Ca6NiPd2In3 (space group Cmmm) | PET-OMat-S (machine-learned potential) (remark: doubtful: it relaxed to a cell whose proportions differ from the given one's by over 8%) | E_f: -0.44 eV per atom
Sr2CuInO3Te (space group P4/nmm) | r²SCAN | lowest optical phonon frequency at Γ (imaginary shown as negative): -67.32 cm^-1